Calculated properties

rev-vdW-DF2 gives the band of the bend of SiH bonded to three Si (4 modes per cell) at the reacting site after the step Cl* + H* → HCl(g) (at two bonded surface atoms (Si-Cl and Si-H)) on otherwise H-covered Si(110) (1.3 nm² cell) (remark: not checked against measurements; the product may have lower forms) an infrared intensity (per cell, field normal to the surface) of 2.2 km/mol.